Simulation summary

compound & symmetry & functional & CB1–CB2 separation [eV] & effective mass of holes [mₑ] & density-of-states mass m$_d$* for holes [mₑ] & N$_v$ at room temperature [cm⁻³] & energy spacing of the two uppermost valence bands [eV] \\
\hline
CaCe(BO$_3$)$_2$ & R$\bar{3}$ & r2SCAN & 0.14 & 5.8 & 11 & 9.5e+20 & 0.05 \\
K$_2$CaPuO$_6$ & Fm$\bar{3}$m & r2SCAN & 1.06 & 5.8 & 31 & 4.4e+21 & 0.00 \\